At the r2SCAN level, V2WMoC3 (Cm) shows a field gradient Vzz (W) of -10.7 ×10²¹ V/m², a field gradient's asymmetry (W) of 0.28, a field gradient Vzz (Mo) of -3.35 ×10²¹ V/m², a field gradient's asymmetry (Mo) of 0.78, a quadrupole coupling size (Mo) of 1.78 MHz and a highest NQR line (Mo) of 0.489 MHz.

At the r²SCAN+U+rVV10 level, Cu3(TeO3)2Cl2 (C2/m) shows a field gradient Vzz (Te) of -46.4 ×10²¹ V/m², a field gradient's asymmetry (Te) of 0.33, a field gradient Vzz (Cl) of 8.39 ×10²¹ V/m², a field gradient's asymmetry (Cl) of 0.77, a quadrupole coupling size (Cl) of 16.6 MHz and a highest NQR line (Cl) of 9.07 MHz.

At the r²SCAN+rVV10 level, K2SnTe2S (C2/m) shows a field gradient Vzz (Sn) of -11.3 ×10²¹ V/m², a field gradient's asymmetry (Sn) of 0.86, a field gradient Vzz (S) of 15.1 ×10²¹ V/m², a field gradient's asymmetry (S) of 0.10, a quadrupole coupling size (S) of 25.3 MHz and a highest NQR line (S) of 12.7 MHz.

At the r2SCAN level, Zr3Ir2Pd (Cmmm) shows a field gradient Vzz (Pd) of -5.13 ×10²¹ V/m², a field gradient's asymmetry (Pd) of 0.19, a quadrupole coupling size (Pd) of 81.9 MHz and a highest NQR line (Pd) of 24.4 MHz.

According to r2SCAN, YAgHg2F8 (I422) has a field gradient Vzz (Ag) of 2.29 ×10²¹ V/m², a field gradient's asymmetry (Ag) of 0.00, a field gradient Vzz (Y) of -0.88 ×10²¹ V/m², a field gradient's asymmetry (Y) of 0.00, a field gradient Vzz (F) of 4.16 ×10²¹ V/m² and a field gradient's asymmetry (F) of 0.55.

At the r2SCAN level, U2Co2Sn (P4/mbm) shows a field gradient Vzz (Co) of -5.17 ×10²¹ V/m², a field gradient's asymmetry (Co) of 1, a quadrupole coupling size (Co) of 52.5 MHz, a highest NQR line (Co) of 10.0 MHz, a field gradient Vzz (Sn) of 9.01 ×10²¹ V/m² and a field gradient's asymmetry (Sn) of 0.00.

At the r2SCAN level, TiCu4Al (Cmmm) shows a field gradient Vzz (Ti) of -1.54 ×10²¹ V/m², a field gradient's asymmetry (Ti) of 0.28, a quadrupole coupling size (Ti) of 9.17 MHz, a highest NQR line (Ti) of 1.95 MHz, a field gradient Vzz (Al) of 0.89 ×10²¹ V/m² and a field gradient's asymmetry (Al) of 0.46.

At the r2SCAN level, Fr2KRhF6 (Fm-3m) shows a field gradient Vzz (Fr) of 0.00 ×10²¹ V/m², a field gradient Vzz (K) of 0.00 ×10²¹ V/m², a field gradient Vzz (Rh) of 0.00 ×10²¹ V/m², a field gradient Vzz (F) of 14.0 ×10²¹ V/m² and a field gradient's asymmetry (F) of 0.00.

At the r²SCAN+rVV10 level, Ba3AsP2 (P-62m) shows a field gradient Vzz (As) of 27.1 ×10²¹ V/m², a field gradient's asymmetry (As) of 0.00, a quadrupole coupling size (As) of 204 MHz, a highest NQR line (As) of 102 MHz, a field gradient Vzz (P) of 11.8 ×10²¹ V/m² and a field gradient's asymmetry (P) of 0.00.

According to r²SCAN+rVV10, Rb3Y3SnS8 (R-3m) has a field gradient Vzz (Sn) of -0.61 ×10²¹ V/m² and a field gradient's asymmetry (Sn) of 0.00.

According to r²SCAN+rVV10, C13H14AgClN2O4S2 (P-1) has a field gradient Vzz (Ag) of -19.9 ×10²¹ V/m², a field gradient's asymmetry (Ag) of 0.13, a field gradient Vzz (Cl) of 0.61 ×10²¹ V/m², a field gradient's asymmetry (Cl) of 0.86, a quadrupole coupling size (Cl) of 1.21 MHz and a highest NQR line (Cl) of 0.675 MHz.

At the r2SCAN level, Ba3LaNb3O12 (R3m) shows a field gradient Vzz (La) of -4.78 ×10²¹ V/m², a field gradient's asymmetry (La) of 0.00, a quadrupole coupling size (La) of 23.8 MHz and a highest NQR line (La) of 5.10 MHz.

At the r2SCAN level, Mg2ZrRh3 (P-3m1) shows a field gradient Vzz (Mg) of -0.12 ×10²¹ V/m², a field gradient's asymmetry (Mg) of 0.00, a quadrupole coupling size (Mg) of 0.564 MHz, a highest NQR line (Mg) of 0.169 MHz, a field gradient Vzz (Zr) of 2.94 ×10²¹ V/m² and a field gradient's asymmetry (Zr) of 0.00.

At the r2SCAN level, Y3GaS2 (Immm) shows a field gradient Vzz (Ga) of 7.64 ×10²¹ V/m², a field gradient's asymmetry (Ga) of 0.44, a quadrupole coupling size (Ga) of 31.6 MHz, a highest NQR line (Ga) of 16.3 MHz, a field gradient Vzz (S) of -0.20 ×10²¹ V/m² and a field gradient's asymmetry (S) of 0.34.

At the r²SCAN+U level, Ba2InWO6 (I4/mmm) shows a field gradient Vzz (Ba) of -3.53 ×10²¹ V/m², a field gradient's asymmetry (Ba) of 0.00, a quadrupole coupling size (Ba) of 20.2 MHz, a highest NQR line (Ba) of 10.1 MHz, a field gradient Vzz (In) of 4.32 ×10²¹ V/m² and a field gradient's asymmetry (In) of 0.00.

At the r2SCAN level, Ti2Ta3Ge3 (P63/mcm) shows a field gradient Vzz (Ti) of -2.70 ×10²¹ V/m², a field gradient's asymmetry (Ti) of 0.00, a quadrupole coupling size (Ti) of 16.1 MHz, a highest NQR line (Ti) of 3.46 MHz, a field gradient Vzz (Ta) of 3.73 ×10²¹ V/m² and a field gradient's asymmetry (Ta) of 0.45.